First-principles data

| compound | space group | system | method | remark | result |
|---|---|---|---|---|---|
| (110) RbCuC2 surface | P4/mmm | 9.5 Å film | DFT (PBEsol) | - | conduction band minimum below the vacuum level 2.75 eV |
| beta-U2N3 | - | P_N (4-fold site), 1 in 18 | DFT (r2SCAN) | - | density of states within about 0.4 eV of the Fermi energy 0.650 states/eV per atom; spin polarization P close to the Fermi level 97.74 %; total magnetic moment per cell 18 μ_B; maximum site-projected spin moment 1.363 μ_B |
| BaZnAlSi2 | I-4m2 | (100) surface, 6.7 Å film | PBEsol+D3(BJ) | doubtful | work function Φ 3.48 eV |
| Nb2VO6 | P4_2/mnm | - | PBEsol+U | not the ground state | density of states within about 0.4 eV of the Fermi energy 0.182 states/eV per atom; spin polarization P close to the Fermi level 61.78 %; maximum site-projected spin moment 2.456 μ_B |
| PdNiGe | P4/nmm | Si_Ge, 1 in 8 | r2SCAN+SOC | doubtful: it includes the strain energy of another functional's geometry | ΔE_sub -0.63 eV |
| MoAs2 | C2/m | - | DFT (PBEsol) | - | density of states within about 0.2 eV of the Fermi energy 0.348 states/eV per atom |
| MgCuAs | P3m1 | - | HSE12s | - | density of states within about 0.2 eV of the Fermi energy 0.062 states/eV per atom |
| Y3Au2Ag | P4/mmm | V_Ag^0, 24-atom cell, from the pure elements | DFT (PBEsol) | - | ΔEf 1.42 eV |
| Y4FeGa12 | Im-3m | V_Ga^0 (5-fold site), 34-atom cell, from the pure elements | DFT (PBEsol) | doubtful | ΔEf 1.89 eV |
| Cd7S3Se2Te2 | Imm2 | - | r2SCAN+D3(BJ)-ATM | - | calculated maximum bandgap in the neighbourhood of the Fermi energy 0.846 eV; calculated energy of the lowest unoccupied state relative to the highest occupied state 0.846 eV |
| ScRhPtZn | F-43m | - | OFR2 | - | calculated band gap 0.00 eV |
| Cd3Hg2STe4 | P1 | - | hybrid DFT (HSE06) | - | cell parameter a 4.549 Å; cell length b 6.403 Å; c 12.04 Å; D_calc 6.415 g/cm³; mean distance to the closest neighbouring atom 2.725 Å; closest atom–atom distance 2.564 Å |
| Ta4WMn5 | P4/mmm | - | DFT (PBEsol) | - | density of states within about 0.2 eV of the Fermi energy 0.451 states/eV per atom; isotropic shear modulus μ (Hill approximation) 114.8 GPa; polycrystalline Young's modulus (Hill) 301.4 GPa; C11 486.7 GPa; C12 161.5 GPa; C13 157.9 GPa |
| Co3Ni | P-6m2 | - | DFT (PBEsol) | - | total magnetic moment per atom 1.36 μ_B/atom |
| Ti2V2W3 | R-3m | v_Ti^0, 28-atom cell, from the pure elements | PET-OMat-S (machine-learned potential) | - | ΔEf 2.74 eV |
| (11-20) MgV4AlC2 surface | P-6m2 | 7.3 Å film | hybrid DFT (HSE06) | - | density of states within about 0.2 eV of the Fermi energy 0.451 states/eV per atom |
| WSnS4 | C2/m | 2D slab, 2 layers | DFT (LDA) | doubtful | work function Φ 6.14 eV |
| MoCr | Cmmm | - | DFT (PBEsol) | - | cell parameter a 3.006 Å; cell length b 4.270 Å; c 4.172 Å; D_calc 9.174 g/cm³; mean distance to the closest neighbouring atom 2.571 Å; closest atom–atom distance 2.571 Å |
| (110) TlAuI6 surface | C2/m | 12.9 Å film | optB88-vdW | doubtful: it includes the strain energy of another functional's geometry | surface formation energy 0.19 J m⁻² |
| (010) Ga5NPAs3 surface | Cm | 7.6 Å film | DFT (PBEsol) | - | conduction band minimum below the vacuum level 3.89 eV |
| B2 PdCu | Pm-3m | Mg substituting for Pd, 6.25% Mg | hybrid DFT (HSE06) | - | density of states within about 0.4 eV of the Fermi energy 0.217 states/eV per atom |
| Mg2Au3Ag3 | Immm | - | DFT (r2SCAN) | - | density of states within about 0.2 eV of the Fermi energy 0.277 states/eV per atom |
| (001) Zr3Au2Zn4 surface | C2/m | 21.0 Å film | hybrid DFT (HSE06) | - | calculated band gap 0.00 eV |
| (100) TaRu surface | Cmmm | 12.2 Å film | HSEsol | - | work function Φ 3.91 eV |